DFT results

We ran HSE06 hybrid DFT on CaB$_2$O(OH)$_6$·2H$_2$O (100) (No. 2) (top layer H, then O, from the bulk band edges) and found that its E$_{vac}$ − E$_{VBM}$ is 7.8 eV.

When the (010) surface of Te2SO7 (Pmn21) (ending in half a plane of O over S, 2 O, half a plane of O and 2 Te, from the bulk band edges) is calculated with r²SCAN+rVV10, the E$_{vac}$ − E$_{VBM}$ is 8.6 eV.

We ran r2SCAN meta-GGA on MgZnZrO$_4$ (001) (No. 74) (top layer Zn, then 2 O, from the bulk band edges) and found that its E$_{vac}$ − E$_{VBM}$ is 6.3 eV.

We ran r2SCAN meta-GGA on LiLa$_2$HO$_3$ (011) (No. 71) (top layer LiH, then O, from the bulk band edges) and found that its E$_{vac}$ − E$_{VBM}$ is 5.3 eV.

We ran HSE06 hybrid DFT on SrB$_4$S$_7$ (100) (No. 31) (top layer SrS, then BS$_2$, from the bulk band edges) and found that its E$_{vac}$ − E$_{VBM}$ is 5.3 eV.

When ordered In$_{0.75}$Al$_{0.25}$Sb (210) (No. 215) (top layer a half layer of In, then Sb, from the bulk band edges) is calculated with r²SCAN+rVV10, the E$_{vac}$ − E$_{VBM}$ is 4.7 eV.

When the (31-1) surface of Ba2SrMoO6 (C2/m) (ending in O over O and O, from the bulk band edges) is calculated with HSE06 hybrid DFT, the E$_{vac}$ − E$_{VBM}$ is 6.4 eV.

When SrHf(AsO$_4$)$_2$ (101) (No. 12) (top layer 2 O, then 2 O and As, from the bulk band edges) is calculated with r2SCAN meta-GGA, the E$_{vac}$ − E$_{VBM}$ is 7.8 eV.

When Ba$_4$P$_2$O (010) (No. 64) (top layer Ba, then P, from the bulk band edges) is calculated with HSE06 hybrid DFT, the E$_{vac}$ − E$_{VBM}$ is 3.4 eV.

When rhombohedral tetraaluminium tricarbide (10-11) (top layer Al, then C, Al and C, from the bulk band edges) is calculated with HSE06 hybrid DFT, the E$_{vac}$ − E$_{VBM}$ is 4.7 eV.

When the (001) surface plane of insoluble anhydrite (anhydrous calcium sulfate) (top layer O, then CaSO$_2$, from the bulk band edges) is calculated with HSE06 hybrid DFT, the E$_{vac}$ − E$_{VBM}$ is 8.6 eV.

When Co$_3$Cr$_4$(PO$_4$)$_6$ (010) (No. 2) (top layer CrO$_3$, then P, from the bulk band edges) is calculated with r²SCAN+U, the E$_{vac}$ − E$_{VBM}$ is 6.9 eV.

When Ba$_3$Sc$_2$O$_5$S (113) (No. 123) (top layer a half layer of Sc$_2$S, then 2 O, from the bulk band edges) is calculated with r2SCAN meta-GGA, the E$_{vac}$ − E$_{VBM}$ is 3.0 eV.

When C$_{32}$H$_{24}$N$_2$O$_8$Rh$_2$ (001) (No. 12) (top layer H, then C, 2 H, 2 C, 2 C, 2 H, C, H, C, C, 2 H and C$_2$O$_2$, from the bulk band edges) is calculated with r²SCAN+rVV10, the E$_{vac}$ − E$_{VBM}$ is 4.1 eV.

We ran r2SCAN meta-GGA on copper vanadium selenide (111) (No. 215) (top layer V, then 3 Se, from the bulk band edges) and found that its E$_{vac}$ − E$_{VBM}$ is 4.4 eV.

We ran HSE06 hybrid DFT on the (100) surface of SrTm2S4 (Pnma) (ending in Sr over S, from the bulk band edges) (remark: 4f levels left out) and found that its E$_{vac}$ − E$_{VBM}$ is 5.2 eV.